{"compound": "the reaction NH3* → NH2* + H* on Ru(10-15) precovered with 1.8 (EtCp) per nm²", "system": "1.69 nm² cell", "method": "harmonic transition-state theory on r2SCAN+rVV10//rev-vdW-DF2", "remark": "the same calculation in rev-vdW-DF2 missed its lab check on clean surfaces' barriers; any barrier to entering the layer is left out", "log10 of the reactive uptake coefficient at 300 °C, excluding site blocking by the layer": -0.2}
{"compound": "elementary step AlH3(N(CH3)3)(ads) → AlH3(ads) + N(CH3)3(ads) on Mo(110) bearing an I precoverage of 5.3 nm⁻²", "system": "1.12 nm² cell", "method": "harmonic transition-state theory on optB88-vdW//rev-vdW-DF2", "remark": "the same calculation in rev-vdW-DF2 missed its lab check on clean surfaces' barriers; the layer rearranges into a higher form than its reference, and a lower one may exist; no saddle, and the path may rise further; may be too fast, as any rise to the separated fragments isn't counted", "log10 of the reactive uptake coefficient at 300 °C, excluding site blocking by the layer": 0.0}